Computed values

HfSeS (space group P3m1) (3 + 3 superlattice) was studied in PBE+D3(BJ), where its bulk modulus equals 39 GPa.

CrFe (space group Pm-3m) (1 + 1 superlattice) was studied in MEAM (force field), where its bulk modulus equals 182 GPa.

Within SevenNet-0 (machine-learned potential), Sc2AlGaN4 (space group P4/mmm) (1 + 1 superlattice) is found to have a bulk modulus of 218 GPa.

WMoCo3Ni3 (space group No. 156) (2:2 superlattice) was studied in MACE-MPA-0 (machine-learned potential), where its bulk modulus equals 235 GPa.